Calculated properties

barium chromium fluoride (Ba2CrF6) (I4/mmm, No. 139) by r2SCAN+U => density 5.24 g/cm³
barium silicide (Ba3Si8) (R32, No. 155) by r²SCAN => density 3.61 g/cm³, energy above competing phases 196 meV/atom, cohesive energy 4.13 eV/atom, states at Fermi level 0.56 per eV per atom
vanadium iron boride (V5Fe2B12) (Immm, No. 71) by GGA-PBE => density 5.52 g/cm³, energy above competing phases 1 meV/atom, cohesive energy 6.56 eV/atom, states at Fermi level 0.49 per eV per atom
copper telluride (Cu5Te3) (R-3m, No. 166) by rev-vdW-DF2 => density 7.72 g/cm³, states at Fermi level 0.446 per eV per atom